DFT-r2SCAN predicts that GaIn3Pd18Ta2 (I4/mmm, tetragonal) has a theoretical energy band gap of 0.0 eV. DFT-PBEsol predicts that Cr23C6-type B6Fe23 has a formation energy per atom of -0.2 eV atom⁻¹. HSEsol gives C2Hf4N5Zr3 (P1, triclinic) a near-Fermi-level density of states (DOS, window half-width ≈ 0.4 eV) of 0.233 states/eV per atom. DFT (LDA) gives Se substituting for N in ZnGaNO (Pca21) (1 in 8) (remark: doubtful: it includes the strain energy of another functional's geometry) an energy of substitution of 2.6 eV. mBEEF gives Y substituting for Ba in Ba2SrInO (P4/mmm) (1 in 12) a near-Fermi-level density of states (DOS, window half-width ≈ 0.4 eV) of 0.592 states/eV per atom. DFT-r2SCAN predicts that a (11-20)-oriented BiGeNaTe3 surface (P3m1, trigonal) (6.5-Å-thick slab) has an E_surf of 0.4 J/m². PBEsol+DMFT predicts that Ti3TaC3 (Cmcm) has a maximum long-time d-shell magnetic moment in the paramagnetic phase of 0.000 Bohr magnetons, a largest instantaneous d-electron local moment of 1.525 Bohr magnetons and a quasiparticle mass enhancement factor m*/m_b of 1.051. DFT-HSE06 predicts that the (11-20) surface of Na2ScO6I (R-3) (5.5 Å film) has a theoretical energy band gap of 3.2 eV. PET-OMat-S (machine-learned potential) predicts that AlO4V (Cmcm, orthorhombic) has a cell volume per atom of 11 Å^3/atom. DFT-r2SCAN gives a neutral La interstitial in NaLa2TlTe4 (P2/m) (32-atom cell) a largest host-atom relaxation distance of 3.100 Å. PET-OMat-S (machine-learned potential) predicts that a (010)-oriented GaNi2Y2 surface (Immm, orthorhombic) (13.2-Å-thick slab) has an E_surf of 1.3 J/m². r2SCAN+rVV10 predicts that Zr5Te4 (I4/m) has a near-Fermi-level density of states (DOS, window half-width ≈ 0.4 eV) of 0.632 states/eV per atom. r2SCAN+rVV10 predicts that the neutral Mo vacancy (VMo) (next to 2 S and 4 Te) in Mo3S4Te4W (Pmm2, orthorhombic) (periodic cell with 24 atoms) has an average nearest-neighbor outward relaxation at the defect site of -0.073 Å and a largest host-atom relaxation distance of 0.150 Å. r2SCAN+rVV10 gives the (100) surface of RbKMgH4 (I4mm) (4.1 Å film) an E_vac − E_VBM of 3.7 eV. r2SCAN+rVV10 gives a (001)-oriented pyrite-type O2Pb surface (Pa-3, cubic) (8.1-Å-thick slab) an E_vac − E_VBM of 7.7 eV. DFT-PBEsol gives a neutral O vacancy (site 4 of 4) in Zn2GeSi2O8 (P-1) (26-atom cell, from the pure elements) (remark: doubtful: it relaxed to a cell whose proportions differ from the given one's by over 8%) a formation enthalpy of 3.6 eV. DFT-HSE06 predicts that a neutral Ga vacancy in Pt5GaP (P4/mmm) (28-atom cell) has a near-Fermi-level density of states (DOS, window half-width ≈ 0.4 eV) of 0.305 states/eV per atom. DFT-r2SCAN predicts that Au2Rh2Y3Zn (Ama2, orthorhombic) has a formation energy per atom of -0.8 eV atom⁻¹. SevenNet-0 (machine-learned potential) predicts that neutral antisite Zn on the Zr sublattice (ZnZr) in AuZn4Zr (P6/mmm, hexagonal) (36 atoms per supercell, pure elements as reference) has a formation enthalpy of 1.2 eV. PBEsol+DMFT predicts that a substitutional Sb impurity at the P site (SbP) in Fe2O7P2 (C2/m, monoclinic) (sublattice concentration 1/6) has a maximum long-time d-shell magnetic moment in the paramagnetic phase of 3.873 Bohr magnetons and a largest instantaneous d-electron local moment of 3.890 Bohr magnetons. SOGGA11 predicts that neutral antisite Ru on the Pd sublattice (RuPd) (5-fold site) in Ge4La2Pd3Ru (P-4m2, tetragonal) (30 atoms per supercell, pure elements as reference) (remark: doubtful: it includes the strain energy of another functional's geometry) has a formation enthalpy of 0.8 eV. HISS predicts that an atomically thin sheet of S4Se2TaW2 (Cm, monoclinic) (1 monolayer) has a near-Fermi-level density of states (DOS, window half-width ≈ 0.2 eV) of 0.232 states/eV per atom. HSE06+D3(BJ) gives W2Mo3S6Se4 (Cm) (remark: doubtful) a m_e* of 0.65 m_0. DFT (LDA) predicts that a (10-10)-oriented In2MgRh3 surface (P-3m1, trigonal) (3.9-Å-thick slab) (remark: doubtful: it includes the strain energy of another functional's geometry) has an E_surf of 2.2 J/m².